formula	symmetry	system	functional	result
Hg2STe	I-42d	(110) surface, 6.6 Å film	HSE	ionization potential (IP) 5.65 eV
Nb3 Te1	Pm-3n	As at the Nb position (AsNb), 8.33% As substitution	BLYP	DOS near E_F (about ±0.4 eV) 0.712 states/eV per atom